compound & case & theory & remark & quadrupolar coupling C_Q(²H) [MHz] & EFG asymmetry parameter η \\
\hline
In-Ga-Zn oxide (amorphous, 3:1:1 metal atomic ratio) & H atom (of a hydroxyl; nearest O at 0.988 and 1.73 Å; its O has Zn at 1.97 Å (which has 4 O), In at 2.20 Å (6 O)) at interstitial H (charge +1; as a hydroxyl; nearest metals Zn at 2.4 Å, In at 2.6 Å, Ga at 2.7 Å, In at 3.1 Å and In at 3.1 Å) & LAK on r2SCAN geometries & such values missed their lab check, which had only other elements; a learned potential made the glass & 0.222 & 0.02 \\
amorphous In-Ga-O with In:Ga = 3:1 & H atom (neighbours Ga at 1.61 Å (which has 3 O), In at 2.06 Å (5 O); nearest O at 2.55 and 2.69 Å) at an O vacancy holding one H (charge +1; as H on metal; the missing O was bonded to 1 In and 2 Ga; nearest metals Ga at 1.8 Å, Ga at 2.2 Å, In at 2.3 Å, In at 3.2 Å and Ga at 3.2 Å) & r²SCAN & such values missed their lab check, which had only other elements; a learned potential made the glass & 0.065 & 0.34 \\
In-Ga-Zn oxide (amorphous, 5:1:6 metal atomic ratio) & H atom (neighbours Zn at 1.75 Å (which has 3 O), Zn at 1.80 Å (4 O); nearest O at 2.55 and 2.75 Å) at interstitial H (charge -1; as H on metal; nearest metals Zn at 1.7 Å, Zn at 1.8 Å, Zn at 2.7 Å, Zn at 3.1 Å and Zn at 3.2 Å) & LAK on r2SCAN geometries & such values missed their lab check, which had only other elements; a learned potential made the glass; usually not the lowest form at this charge; the sign means little, as η is near 1 & -0.032 & 0.95 \\
In-Ga-Zn oxide (amorphous, 3:1:2 metal atomic ratio) & H atom (neighbours In at 1.85 Å (which has 4 O), In at 2.04 Å (5 O); nearest O at 2.71 and 2.75 Å) at an O vacancy holding two H (charge 0; as two H on metals; the missing O was bonded to 2 In, 1 Ga and 1 Zn; nearest metals In at 2.1 Å, In at 2.1 Å, Ga at 2.3 Å, Zn at 2.8 Å and Ga at 3.3 Å) & LAK on r2SCAN geometries & such values missed their lab check, which had only other elements; a learned potential made the glass; includes a lasting rearrangement of the glass & 0.059 & 0.19 \\